HSE06+BSE gives pyrite-type silicon(IV) oxide a BSE refractive index at 589 nm of 1.888. Experiment gives SiO2 (amorphous) a refractive index of 1.46 (infrared).
MS0 gives Hf2N2Se (P6_3/mmc, no. 194) ((0001) plane strained biaxially by +0.8%) a directional harmonic mean hole mass ⟨1/m_h*⟩⁻¹ of 0.410 mₑ, a strain energy per atom of 1.793 meV per atom and an average in-plane stress (tensile positive) of 2.798 GPa.
rVV10 gives C16H22N2O4S (P1) (at 4 GPa) a maximum first-shell H–neighbour separation r_max of 1.098 Å and a (V − V_0)/V_0 of -15.65 %.
PBEsol predicts that tetragonal thallium monoselenide (remark: without LO-TO splitting) has a maximum zone-center phonon frequency (no LO-TO splitting) of 190 1/cm.
PET-OMat-S (machine-learned potential) predicts that NbAu5 (Cmmm) (+2% biaxial strain in the (001) plane) has a V/N of 18.2 A^3/atom.
r2SCAN+rVV10 gives TiRuAl3 (P3m1) a reflectance (589 nm) of 47.21 %, a n at 589 nm of 3.252, an extinction coefficient κ (λ = 589 nm) of 2.561, a n at 193 nm of 1.678 and an extinction coefficient κ (λ = 193 nm) of 2.441.
r2SCAN predicts that the Mg-Pt-Ni-In compound MgPtNiIn (F-43m, no. 216) (under 6 GPa) has a DOS near E_F (about ±0.2 eV) of 0.480 states/eV per atom and a mean magnitude of the group velocity on the Fermi surface of 7.044 10⁵ m/s.
r2SCAN+rVV10 gives Ge2Cu3ZnO6 (P4mm) a ΔE_f of -0.81 eV atom⁻¹.